First-principles data

r2SCAN predicts that HfCoAl (space group P-62m) has a shortest Co–Al distance of 2.43 angstrom and a shortest Hf–Co distance of 2.68 angstrom. r2SCAN+rVV10 predicts that KMg2(HPO4)(PO4)·15H2O (space group P1) has a shortest H–O distance of 0.97 angstrom, a shortest P–O distance of 1.52 angstrom, a shortest Mg–O distance of 1.99 angstrom and a shortest K–O distance of 2.65 angstrom. r2SCAN gives Y4Mg5Sn6 (space group Cmc21) a shortest Mg–Sn distance of 2.75 angstrom, a Sn–Sn nearest-neighbor distance of 2.86 angstrom and a shortest Y–Sn distance of 3.12 angstrom. r2SCAN+rVV10 gives Rb2WS4 (space group Pnma) a shortest W–S distance of 2.18 angstrom and a shortest Rb–S distance of 3.26 angstrom. r2SCAN gives YbHfIr2 (space group P4/mmm) a shortest Hf–Ir distance of 2.77 angstrom and a shortest Yb–Ir distance of 3.01 angstrom. r2SCAN+rVV10 gives YHBrCl (space group R3m) a shortest Y–H distance of 2.18 angstrom, a shortest Y–Cl distance of 2.78 angstrom and a shortest H–Br distance of 2.90 angstrom. r2SCAN+rVV10 predicts that NpPuBr6 (space group C2/m) has a shortest Pu–Br distance of 2.87 angstrom and a shortest Np–Br distance of 2.88 angstrom. r2SCAN predicts that ZrZn5 (space group Cmmm) has a Zn–Zn nearest-neighbor distance of 2.54 angstrom and a shortest Zr–Zn distance of 2.80 angstrom. r2SCAN gives YPtSi2 (space group Cmcm) a shortest Pt–Si distance of 2.38 angstrom and a shortest Y–Si distance of 3.09 angstrom. r2SCAN predicts that MgFe4Pt5 (space group P4/mmm) has a shortest Fe–Pt distance of 2.66 angstrom and a shortest Mg–Pt distance of 2.76 angstrom. r2SCAN gives ordered Y3In0.5Al0.5 (space group P4/mmm) a shortest Y–Al distance of 3.39 angstrom, an Y–Y nearest-neighbor distance of 3.39 angstrom and a shortest Y–In distance of 3.42 angstrom. r2SCAN predicts that Ba2Ca3Al5Si5 (space group P-6m2) has a shortest Al–Si distance of 2.45 angstrom, a shortest Ca–Al distance of 3.12 angstrom and a shortest Ba–Si distance of 3.45 angstrom. r2SCAN predicts that Ca2Pt7GaAs3 (space group I-4m2) has a shortest Pt–As distance of 2.37 angstrom, a shortest Pt–Ga distance of 2.77 angstrom, a Pt–Pt nearest-neighbor distance of 2.77 angstrom and a shortest Ca–Pt distance of 3.08 angstrom. r2SCAN+rVV10 gives BiNpTe (space group P4/nmm) a Bi–Bi nearest-neighbor distance of 3.13 angstrom and a shortest Np–Te distance of 3.23 angstrom. r2SCAN gives Ti2NbMo2 (space group R-3m) a Mo–Mo nearest-neighbor distance of 2.60 angstrom, a shortest Ti–Mo distance of 2.70 angstrom and a shortest Nb–Mo distance of 2.80 angstrom. r2SCAN gives NaNpF5 (space group C2/c) a shortest Np–F distance of 2.12 angstrom and a shortest Na–F distance of 2.20 angstrom.